First-principles data

According to DFT-PBE, the (100) surface of Zr3Ti2N5 in C2/m (14.2 Å film) has an avg. NN distance r_NN of 2.131 Å, a film thickness measured between the outermost atomic centers of 13.40 Å and a shortest nearest-neighbor distance of 1.934 Å.

According to DFT-PBEsol, C_i (q = 0) in ZrTiH2 in Pmmm (32-atom simulation cell) has a displacement d_max of the most displaced host atom of 0.138 Å.

According to DFT-r2SCAN, ScTaO4 in I-4m2 has a formation energy per atom of -3.5 eV per atom.

At the HSEsol level, TiBrCl in P4/nmm shows a max. atomic spin moment m_s of 1.740 μ_B.

At the DFT-PBEsol level, a BaSrZr2O6(100) slab in I-42m (8.7 Å thick layer) shows an avg. NN distance r_NN of 2.130 Å, a film thickness measured between the outermost atomic centers of 7.774 Å and a shortest nearest-neighbor distance of 1.920 Å.

At the DFT-PBE level, a NaCl-type GaN(001) slab (6.4 Å thick layer) shows a work function Φ of 4.7 eV. When GaN (P63mc) is measured, the work function is 4.1 eV.

At the DFT (LDA) level, Ga4Al2P3Sb2As in Cm shows an orientationally averaged effective hole mass (harmonic average) of 0.173 mₑ and a mixing energy relative to Ga4Al2P3As3 and Ga4Al2P3Sb3 in the Cm structure of 1.504 meV per atom.

According to DFT-PBEsol, H_i (q = 0) in Cu2InAlO4 in C2/m (-0.5% biaxial strain in the (001) plane of the ordered structure, 32-atom supercell, referenced to the pure elements) has a ΔE_f of 0.7 eV.